Calculations on a (110)-oriented NaCNS surface (Pnma) (9.6 Å film) with HSE yield an E_vac − E_CBM of 1.72 eV.
With GGA-PBEsol, we obtain for a (010)-oriented wolframite-type gallium tantalate surface (P2/c) (16.7 Å film) an E_vac − E_CBM of 4.31 eV.
With PBEsol+D3(BJ), we obtain for a 2D form of AgGaP2S6 (C2) (2 layers) an E_vac − E_CBM of 4.57 eV.
Calculations on a (100)-oriented In4AlAs5 surface (I-4) (14.2 Å film) with HSE yield an E_vac − E_CBM of 3.53 eV.